| formula | space group | system | theory | remark | electron affinity (EA) [eV] |
|---|---|---|---|---|---|
| CdSeO4 | Pmn21 | (100) surface, 9.9 Å film | r2SCAN | - | 5.4 |
| cubic BiAuCa2 | Fm-3m, No. 225 | (110) slab, 5.3 Å slab | HSE06 | - | 2.8 |
| rhombohedral LaCaPTe | R3m, No. 160 | (11-20) slab, 15.1 Å slab | PBEsol | - | 3.3 |
| trigonal Pb2SrTe3 | P-3m1, No. 164 | (11-20) slab, 11.5 Å slab | HSE06 | - | 3.3 |
| orthorhombic Al2Se3 | Imm2, No. 44 | (110) slab, 10.9 Å slab | BLYP | - | 3.7 |
| orthorhombic SrSbO2Cl | Cmcm, No. 63 | (100) slab, 5.6 Å slab | HSE06 | - | 3.6 |
| BaSn2O3 | Imma | (001) surface, 15.4 Å film | LDA | - | 3.5 |
| In5N3P2 | R3m | (11-20) surface, 3.7 Å film | LDA | - | 4.3 |
| orthorhombic GeS2 | Fdd2, No. 43 | (010) slab, 20.7 Å slab | vdW-DF3-opt2 | - | 4.8 |
| orthorhombic Pb2O3 | Pnma, No. 62 | (001) slab, 11.7 Å slab | rev-vdW-DF2 | doubtful: the cells may differ in a second way, such as a distortion that only some of them made, so their differences needn't come from the stated change | 4.1 |
| rhombohedral ZnCdMg2Te4 | R3m, No. 160 | (11-20) slab, 9.0 Å slab | PBEsol | - | 3.5 |
| monoclinic TiHfS4 | P21, No. 4 | (100) slab, 11.6 Å slab | HSE06 | - | 5.3 |